First-principles data

Sb dissolved in Al1 Sc1 [Pm-3m] (element-rich limits at μi = μi(pure element) or where a vacancy formation energy reaches zero, other compounds neglected) was studied in r²SCAN (remark: this method missed its lab check; may not be converged with the cell's size; this route is in doubt), where its Q (V_Sc mechanism, equilibrium, Sc-rich, from the most stable site) equals 4.50 eV and its activation energy for Sc-vacancy-mediated diffusion at equilibrium under Al-rich conditions, referenced to the most stable site equals 1.55 eV.